1. ordered In0.25Al0.75As (No. 47): GFN1-xTB (tight binding) (remark: doubtful: it includes the strain energy of another functional's geometry) energy difference ΔE with respect to the I4/mmm ordered configuration 7.735 meV atom⁻¹
2. Ta2NbW5 (Fmm2): HSE12s+SOC (remark: doubtful: it includes the strain energy of another functional's geometry) energy difference ΔE with respect to the I4/mmm ordered configuration 7.630 meV atom⁻¹